Within PET-OMat-S+D3(BJ) (machine-learned potential), Cl substituting for Se (site 1 of 2) in Bi3Te2Se (space group P3m1) (1 in 6) is found to have a substitution energy E_sub of -0.64 eV.

A substitutional Ga impurity at the Si site (Ga_{Si}) (site 5 of 7) in monoclinic Ge3Si7 (space group Cm, No. 8) (1/21 substitution) was studied in MS2 (remark: doubtful: it includes the strain energy of another functional's geometry), where its substitution energy E_sub equals 0.62 eV.

A substitutional Mg impurity at the Al site (Mg_{Al}) (site 1 of 3) in monoclinic Al3GaN4 (space group Pm, No. 6) (1/12 substitution) was studied in DFT-PBEsol, where its substitution energy E_sub equals 3.31 eV.

A substitutional P impurity at the As site (P_{As}) in cubic Na3AsSe3 (space group P213, No. 198) (1/4 substitution) was studied in AM05 (remark: doubtful: it includes the strain energy of another functional's geometry), where its substitution energy E_sub equals 0.06 eV.

Within DFT-PBE, Ge substituting for Al in AgCuNiAl (space group F-43m) (1 in 8) is found to have a substitution energy E_sub of 0.91 eV.

Rb substituting for K in Au4KSn2 (space group I4/mcm) (on 1 of 4 sublattice sites) was studied in DFT-r2SCAN (remark: doubtful), where its substitution energy E_sub equals 0.08 eV.

Within DFT-PBE, a substitutional S impurity at the N site (S_{N}) in cubic Ge3N4 (space group I-43d, No. 220) (1/16 substitution) (remark: doubtful) is found to have a substitution energy E_sub of 2.49 eV.

A substitutional Cu impurity at the Zn site (Cu_{Zn}) (next to 1 Se and 3 Te) in triclinic ZnCdSeTe (space group P1, No. 1) (1/6 substitution) was studied in DFT-PBEsol, where its substitution energy E_sub equals 1.04 eV.

Within DFT-PBE, Nb substituting for Zr in ZrNi4Zn (space group F-43m) (1 in 4) (remark: doubtful: it includes the strain energy of another functional's geometry) is found to have a substitution energy E_sub of 1.22 eV.

Within PET-OMat-S (machine-learned potential), a substitutional Zn impurity at the Al site (Zn_{Al}) in hexagonal Al3Lu (space group P63/mmc, No. 194) (1/18 substitution) is found to have a substitution energy E_sub of 0.08 eV.

Within PBE+D3(BJ), a substitutional Sn impurity at the As site (Sn_{As}) (site 1 of 2) in rhombohedral Al5P3As2 (space group R3m, No. 160) (1/8 substitution) (remark: doubtful: it includes the strain energy of another functional's geometry) is found to have a substitution energy E_sub of 2.43 eV.

Mn substituting for Sc in a sheet of ScBiSb2Se6 (1 in 4) was studied in DFT-r2SCAN, where its substitution energy E_sub equals 3.34 eV.

A substitutional Al impurity at the Sn site (Al_{Sn}) (9-fold site) in tetragonal Sn5Na (space group P-421m, No. 113) (1/20 substitution) was studied in DFT-PBEsol (remark: doubtful), where its substitution energy E_sub equals 0.55 eV.

Within r2SCAN+rVV10, a substitutional Ti impurity at the Mo site (Ti_{Mo}) in hexagonal MoNbN2 (space group P-6m2, No. 187) (1/9 substitution) is found to have a substitution energy E_sub of -4.44 eV.

A substitutional Ba impurity at the La site (Ba_{La}) in tetragonal Ti2LaKO6 (space group P4/mmm, No. 123) (1/4 substitution) was studied in DFT-PBEsol, where its substitution energy E_sub equals 3.75 eV.

Within DFT-PBE, a substitutional Sb impurity at the Ge site (Sb_{Ge}) in orthorhombic SnGeSiN4 (space group Imma, No. 74) (1/4 substitution) (remark: doubtful) is found to have a substitution energy E_sub of 2.38 eV.